First-principles data

1. MnCu4ZnGaSn in No. 123: DFT (PBEsol) total magnetic moment per atom 0.46 μB/atom
2. CaInVF6 in No. 149, uniaxially strained by +1% along [0001]: BLYP total magnetic moment per atom 0.22 μB/atom